Simulation summary

crystal; space group; case; method; remark; result
SrO; Fm-3m; cleavage on the (100) plane, cut between atomic planes 2.58 Å apart, with Sr and O outermost on both sides; DFT (r2SCAN); -; "traction (at a rigid opening of 1.4 Å) 4.24 GPa; traction (at a rigid opening of 1.9 Å) 2.21 GPa; traction (at a rigid opening of 2.6 Å) 0.80 GPa; traction (at a rigid opening of 3.6 Å) 0.12 GPa"
Mo; Im-3m; cleavage through a sheet of interstitial C in the (100) plane, 2.52 C per nm² or 1 per 4 primitive cells of the plane, neutral cell, cut between atomic planes 1.58 Å apart; DFT (r2SCAN); r2SCAN probably overstates the clean faces' magnetism; traction (at a rigid opening of 2.2 Å) 11.1 GPa
CaO; Fm-3m; decohesion between adjacent (211) planes, calcium and oxygen in the top layer of each fracture surface, split between planes spaced 0.98 Å apart; DFT (r2SCAN); -; "traction (at a rigid opening of 0.15 Å) 12.5 GPa; traction (at a rigid opening of 0.3 Å) 21.1 GPa; traction (at a rigid opening of 0.45 Å) 26.4 GPa; traction (at a rigid opening of 0.6 Å) 29.3 GPa; traction (at a rigid opening of 0.8 Å) 30.6 GPa; traction (at a rigid opening of 1.05 Å) 29.3 GPa"
Si; Fd-3m; cleavage through a sheet of Sb on Si sites in the (100) plane, 1.69 Sb per nm² or 1 per 4 primitive cells of the plane, neutral cell, cut between atomic planes 1.36 Å apart; DFT (r2SCAN); -; traction (at a rigid opening of 2.2 Å) 4.58 GPa
BAs; F-43m; decohesion between adjacent (111) planes, fracture surfaces ending in B and As layers respectively, originally 2.07 Å apart; DFT (r2SCAN); -; "traction (at a rigid opening of 1.05 Å) 25.8 GPa; traction (at a rigid opening of 1.4 Å) 16.8 GPa; traction (at a rigid opening of 1.9 Å) 7.29 GPa; traction (at a rigid opening of 2.6 Å) 1.54 GPa; traction (at a rigid opening of 3.6 Å) 0.18 GPa"
Cu; Fm-3m; cleavage through a sheet of interstitial H in the (111) plane, 2.01 H per nm² or 1 per 9 primitive cells of the plane, neutral cell, cut between atomic planes 2.06 Å apart; DFT (r2SCAN); -; "traction (at a rigid opening of 0.25 Å) 17.7 GPa; traction (at a rigid opening of 0.45 Å) 21.1 GPa; traction (at a rigid opening of 0.65 Å) 20.1 GPa; traction (at a rigid opening of 0.9 Å) 16.7 GPa; traction (at a rigid opening of 1.4 Å) 9.75 GPa; traction (at a rigid opening of 2.2 Å) 3.66 GPa"
ZrN; Fm-3m; decohesion between adjacent (111) planes, fracture surfaces ending in N and Zr layers respectively, originally 1.32 Å apart; DFT (r2SCAN); r2SCAN probably overstates the clean faces' magnetism; "traction (at a rigid opening of 1.05 Å) 50.6 GPa; traction (at a rigid opening of 1.4 Å) 40.0 GPa; traction (at a rigid opening of 1.9 Å) 21.8 GPa; traction (at a rigid opening of 2.6 Å) 8.12 GPa; traction (at a rigid opening of 3.6 Å) 2.49 GPa"
WS2; P63/mmc; decohesion between adjacent (0001) planes, 2H structure, cleaved at a 3.12 Å interplanar gap, exposing sulfur on both faces; r²SCAN+rVV10; -; "traction (at a rigid opening of 1.4 Å) 1.28 GPa; traction (at a rigid opening of 1.9 Å) 0.87 GPa; traction (at a rigid opening of 2.6 Å) 0.53 GPa; traction (at a rigid opening of 3.6 Å) 0.27 GPa"
TaAl3; I4/mmm; decohesion between adjacent (101) planes, D0₂₂-type, symmetric Al termination, interplanar gap at the cut 0.87 Å; DFT (r2SCAN); r2SCAN probably overstates the clean faces' magnetism; "traction (at a rigid opening of 0.15 Å) 13.6 GPa; traction (at a rigid opening of 0.3 Å) 22.1 GPa; traction (at a rigid opening of 0.45 Å) 26.7 GPa; traction (at a rigid opening of 0.6 Å) 28.4 GPa; traction (at a rigid opening of 0.64 Å) 28.5 GPa; traction (at a rigid opening of 0.8 Å) 27.7 GPa"
InP; P63mc; cleavage on the (10-10) plane, wurtzite structure, cut between atomic planes 2.41 Å apart, with In and P outermost on both sides; DFT (r2SCAN); -; "traction (at a rigid opening of 1.4 Å) 7.37 GPa; traction (at a rigid opening of 1.9 Å) 3.67 GPa; traction (at a rigid opening of 2.6 Å) 1.25 GPa; traction (at a rigid opening of 3.6 Å) 0.31 GPa"